Simulation summary

When trigonal Nb10Ge6S (P-31m) is calculated with r2SCAN, the average volume per atom is 16 A^3/atom. When tetragonal Sc5HfZn4 (P4/mmm) is calculated with r2SCAN, the average volume per atom is 19 A^3/atom.